DFT results

MgSn5O6 (space group P4mm), -2% biaxial strain in the (001) plane; MACE-MPA-0+D3(BJ) (machine-learned potential); atomic volume 18 Å3/atom